| compound | symmetry | functional | electronic contribution to the relative permittivity at the independent-particle level | maximum theoretical power conversion efficiency (PCE) of a solar absorber layer 500 nm thick [%] | optical absorption coefficient α at 589 nm [per μm] |
|---|---|---|---|---|---|
| Cl4 Cs2 F1 Pt1 | P4/mmm | r²SCAN+rVV10 with independent particles and HSE06's gap | 3.23 | 5.2 | 0.00 |